First-principles data

Q: What does r2SCAN on HSE06 geometries give for C on Al's site next to a vacancy of Al in α-Al2O3 (R-3c) (charge +1, spin 3/2, about C1 symmetry, nucleus: Al with 6 O at 1.89 to 1.95 Å, part of the defect, 3.71 Å from the atom with the most spin) (remark: a state with opposed spins is lower; the ground state is unsure)?
A: The e²qQ/h of ²⁷Al is 3.46 MHz and the spin density integrated over the atom's Voronoi cell is 0.000 electrons.

Q: What does PBEsol on HSE06 geometries give for antisite nitrogen on the aluminum sublattice in w-AlN (charge -3, spin 1/2, about C1 symmetry, nucleus: Al with 4 N at 1.81 to 1.90 Å, 2.33 Å from the atom with the most spin)?
A: The e²qQ/h of ²⁷Al is -7.21 MHz and the spin density integrated over the atom's Voronoi cell is 0.009 electrons.